DFT results

Compound & Symmetry & Case & Functional & Remark & Energy of substitution [eV] \\
\hline
YPd$_6$Ga$_4$ & No. 187 & Hg substituting for Ga (9-fold site), 1 in 12 & PET-OMat-S (machine-learned potential) & - & 2.00 \\
YCu$_2$BiO$_2$Se$_2$ & No. 99 & S substituting for Se (site 1 of 2), 1 in 8 & r2SCAN & - & -0.21 \\
V$_4$MoAl & No. 123 & Zn substituting for Al, 1 in 4 & PBEsol & - & 0.51 \\
Mg$_3$PtAl$_3$Ge$_2$ & No. 189 & Si substituting for Ge, 1 in 6 & LDA & doubtful: it includes the strain energy of another functional's geometry & 0.27 \\
YSc6GaN8 & Pmm2 & As substituting for N (site 4 of 8), 1 in 16 & r2SCAN & - & 4.69 \\
anticotunnite magnesium silicide & - & Sn substituting for Mg (12-fold site), 1 in 16 & MACE-MPA-0 (machine-learned potential) & - & 0.74 \\
Ni3Si & Pm-3m & In substituting for Ni, 1 in 24 & HSE06 & - & 1.47 \\
Ag$_2$Al$_2$S$_3$Te & No. 5 & Cl substituting for S (site 1 of 2), 1 in 12 & r²SCAN+rVV10 & doubtful: it includes the strain energy of another functional's geometry & 1.78 \\
Ba$_2$F$_5$ & No. 72 & S substituting for F (site 2 of 3), 1 in 20 & vdW-DF2 & doubtful: it includes the strain energy of another functional's geometry & -1.07 \\
monoclinic WO3 & P21/c & Pb substituting for W (site 2 of 2), 1 in 8 & rVV10 & doubtful: it includes the strain energy of another functional's geometry & 9.49 \\
Fe3Al & Fm-3m & Hf substituting for Al, 1 in 8 & optB86b-vdW & doubtful: it includes the strain energy of another functional's geometry & 0.75 \\
Ta$_5$B$_2$P & No. 69 & Hf substituting for Ta (4-fold site), 1 in 20 & PET-OMat-S (machine-learned potential) & - & 0.76 \\
TaW$_3$Se$_5$Te$_3$ & No. 156 & As substituting for Se (site 1 of 5), 1 in 15 & rev-vdW-DF2 & doubtful: it includes the strain energy of another functional's geometry & 1.35 \\
La$_3$InO$_6$ & No. 36 & S substituting for O (site 4 of 4), 1 in 24 & HSE06 & - & 2.36 \\
HgZn$_5$S$_6$ & No. 156 & Bi substituting for S (site 5 of 6), 1 in 24 & r2SCAN & - & 3.72 \\
LiSbS & No. 11 & Bi substituting for S, 1 in 8 & MACE-MPA-0 (machine-learned potential) & - & 2.43 \\